[r²SCAN+SOC] Ba₂NiP (R3m, no. 160): density of states within about 0.4 eV of the Fermi energy = 0.603 states/eV per atom
[GGA-PBEsol] bcc vanadium: density of states within about 0.4 eV of the Fermi energy = 1.636 states/eV per atom
[BEEF-vdW] D03-ordered triiron aluminide, Cr_Fe (next to 8 Fe), 1-in-24 replacement (remark: doubtful): density of states within about 0.4 eV of the Fermi energy = 1.034 states/eV per atom, spin polarization near the Fermi level = -40.95 %, net spin magnetization integrated over the cell = 44.23 μ_B, largest single-site spin moment (m_max) = 2.451 μ_B
[MGGAC] Ta2NbWS8 (P3m1), Sb substituting for Ta (site 2 of 2), 1 in 6: density of states within about 0.4 eV of the Fermi energy = 0.464 states/eV per atom
[mBEEF] CaInN (P4/nmm, no. 129), neutral Vac_N, supercell of 24 atoms: density of states within about 0.4 eV of the Fermi energy = 0.122 states/eV per atom
[SOGGA] Ag2GeSbS4 (Pmn21): density of states within about 0.4 eV of the Fermi energy = 0.138 states/eV per atom
[vdW-DF3-opt1] AuAl (Pnma, no. 62), Tl_Al, with 12.5% thallium: density of states within about 0.4 eV of the Fermi energy = 0.244 states/eV per atom
[r²SCAN] AgGa₆ (P4/mmm, no. 123), neutral Vac_Ga (8-fold site), supercell of 28 atoms: density of states within about 0.4 eV of the Fermi energy = 0.369 states/eV per atom